First-principles data

Task: estimate the PBEsol ΔSCF on r2SCAN+rVV10 geometries result for a B atom (in BF2; bonded to 2 F, and to N of the surface) of reacted BF3 (split into BF2 (on Al and N) and F (on Al)) on pristine AlN (10-10) facet (θ = 1.08 nm⁻²) (remark: not checked against measurements; other products may be lower; less sure, as electrons probably drifted into a level that the hole pulls down).
Answer: core-level B 1s binding-energy shift (relative to B bonded to 3 F in gaseous BF3) -3.70 eV

Q: What does r2SCAN ΔSCF on r2SCAN+rVV10 geometries give for a B atom (bonded to 3 H, and to N and 2 Ti of the surface) of intact adsorbed BH3 on bare TiN(100) (coverage 0.86 per nm²) (remark: not checked against measurements)?
A: The core-level B 1s binding-energy shift (relative to B bonded to 3 H in gaseous BH3, after adding the adsorbate-free surface's work function) is -5.10 eV, the initial-state part of the B 1s shift (relative to B bonded to 3 H in gaseous BH3, after adding the adsorbate-free surface's work function) is -0.98 eV and the final-state (screening) part of the B 1s shift (relative to B bonded to 3 H in gaseous BH3, after adding the adsorbate-free surface's work function) is -4.12 eV.